Computed values

At the DFT (r2SCAN) level, Pb(NO3)F [Imm2, orthorhombic] shows an E_exf of 25.6 meV/Å^2.

At the r2SCAN+D4 level, YSeCl [Pmmn, orthorhombic] shows an E_exf of 10.5 meV/Å^2.

At the r2SCAN+rVV10 level, thorium dichloride (ThCl2) [P-3m1, trigonal] shows an E_exf of 15.1 meV/Å^2.

According to r2SCAN+D4, CdSb2S3I2 [C2/m, monoclinic] has an E_exf of 15.6 meV/Å^2.